DFT results

When tantalum at the Σ5 [001](310) symmetrical tilt grain boundary in fcc rhodium (1.09 solute atoms per nm²) is calculated with RPBE (remark: the same calculation in r2SCAN missed its lab check), the solute segregation energy from its most stable site in bulk Rh to the most favourable segregation site (negative for exothermic segregation) is -0.20 eV.
When the InF2 + I⁺ + 2e⁻ channel in the electron ionization of gas-phase InF2I is calculated with ωB97M-V//ωB97X-D3(BJ) (remark: not checked against measurements), the thermochemical threshold at 0 K is 12.85 eV.
When a near-interface Si dangling bond with one Ge and two Si back-bonds under HfO2/SiO2 on Si-strained Si0.5Ge0.5(001) (0.6 Å into the Si0.5Ge0.5 from interface 4, the lower (001) face of Si0.5Ge0.5 against SiO2) is calculated with hybrid DFT (HSE06) (remark: one site in one model; this method failed its lab check on Si and SiC), the thermodynamic charge transition level ε(0/-1) referenced to the Si0.5Ge0.5 valence band maximum is 0.29 eV.
We ran HSE06-D3(BJ)//r2SCAN+rVV10 on the reaction Cu* + 2 Cl* + 2 CO(g) → Cu vacancy + CuCl2(CO)2(g) at a top Cu atom (originally bonded to 4 Cl) on (001) CuCl2 (1.67 nm² cell) (remark: not checked against measurements; a lower magnetic state may exist; its electronic state is in doubt) and found that its overall reaction energy per removed atom is 2.74 eV.
When an H atom (neighbours Zn at 1.71 Å (which has 3 O), Zn at 1.75 Å (3 O); nearest O at 2.94 and 3.08 Å) at an O vacancy holding one H (charge +1; as H on metal; the missing O was bonded to 4 Zn; nearest metals Zn at 1.8 Å, Zn at 2.0 Å, Zn at 2.5 Å, Zn at 3.0 Å and Ga at 3.0 Å) in gallium zinc oxide (amorphous, 1 Ga per 2 Zn) is calculated with LAK on r2SCAN geometries (remark: such values missed their lab check, which had only other elements; a learned potential made the glass), the ²H quadrupole coupling constant C_Q is 0.060 MHz and the asymmetry parameter η of the electric field gradient tensor is 0.25.
We ran RPBE-D3//r2SCAN+rVV10 on CO(ads) on a-InGaZnO4, OH site density 6.9 /nm² (coverage 0.86 per nm², intact) (remark: not checked against measurements; one small patch, and a learned potential made the glass; the surface is metastable, as it has a lower form; at best metastable, as a reacted form is lower in r2SCAN+rVV10; a bond of the surface opens) and found that its binding energy to the surface (negative if bound) is -0.23 eV.
We ran HSE06 on r2SCAN+rVV10 geometries on non-polar orthorhombic (Pbcn) HfO2 with Al on 6.25% of the cation sites and compensating vacancies on 1.56% of the O sites (clamped to the polar phase's (001) plane at -3% biaxial strain, in its own lowest orientation, one quasi-random Hf30Al2O63 cell) (remark: not checked against measurements) and found that its film energy relative to the polar orthorhombic phase (Pca2_1) film is -83.8 meV per formula unit.
We ran ωB97X-D3(BJ) on the reactant complex of the gas-phase reaction MoOF4 + cyclo[NHSiH2NHSiH2] → MoO(cyclo[NSiH2NHSiH2])F3 + HF (singlet; second reactant: a molecular model of a silazane ring of two Si; surface modeled: silicon nitride) (remark: a structure keeps a stray imaginary mode) and found that its entropy with respect to the infinitely separated reactants (298 K, 1 bar) is -169.4 J/(mol K).
When the aqueous cleavage of the Sb-O bond of Sb(OH)2-OSb(OH)2 (a cluster model of the native oxide of a III-V compound of Sb) by HF2⁻ (3 further explicit waters, etchant at 1 mol/L, associative path) is calculated with ωB97M-V/SMD//B3LYP-D4 (remark: this method missed its lab check), the Δ‡G at 25 °C (greatest increase from the reactants or any preceding local minimum) is 34.5 kJ mol⁻¹, the log10(k_Eyring/s⁻¹) per bond at 25 °C with 1 mol/L etchant is 6.7 and the Eyring log(k_2/M⁻¹ s⁻¹) per bond at 25 °C and infinite dilution is 6.7.
When La3Pd4Ge4 [#71] (r2SCAN structure, axes a < b < c) is calculated with LAK + Boltzmann transport with a constant mean free path (remark: the same calculation in r2SCAN missed its lab check; so anisotropic that a polycrystal's value can lie far from the mean), the normal Hall coefficient at 295 K (low field along a, negative for n-type conduction) is 3.70 ×10⁻¹⁰ m³/C, the ordinary R_H at 295 K (H ∥ b, low-field limit, negative if electron-like) is 3.28 ×10⁻¹⁰ m³/C, the ordinary part of the weak-field Hall coefficient at 295 K for H//c (R_H < 0 if electron-like) is -0.600 ×10⁻¹⁰ m³/C and the low-field ordinary Hall constant at 295 K, averaged over field directions (positive if hole-like) is 2.13 ×10⁻¹⁰ m³/C.
We ran r2SCAN + transition-state theory with r2SCAN vibrations on NiSi2 [#225] (stoichiometric crystal) (remark: this method missed its lab check on diffusion in compounds; which defect holds an off-stoichiometry is unsure; leaves out a mechanism that could be faster) and found that its Arrhenius activation energy of the mass-transport diffusion coefficient of complete formula units (not a tracer coefficient) at 300 °C is 2.90 eV, its log10 D of whole formula units (D in cm²/s, net transport, not tracer) at 100 °C is -38.1, its log10 D of whole formula units (D in cm²/s, net transport, not tracer) at 300 °C is -24.5, its log10 D of whole formula units (D in cm²/s, net transport, not tracer) at 400 °C is -20.7, its frequency factor D_0 for net diffusion of complete formula units, not tracer diffusion is 10 cm²/s and its formula-unit diffusion activation volume for net mass transport, not tracer diffusion is 0.73 atomic volumes.
We ran DFT (r2SCAN) on the F-43m phase of SiGe with In-for-Ge substitution at 6.25% of the Ge positions (doping level 1.5×10²¹ cm⁻³) (ordered alloy, periodic array of neutral dopants, at the undoped r2SCAN lattice, no spin-orbit coupling) (remark: not checked against measurements) and found that its ε_v − ε_F for the undoped host with a jellium background at matched hole concentration is 0.448 eV.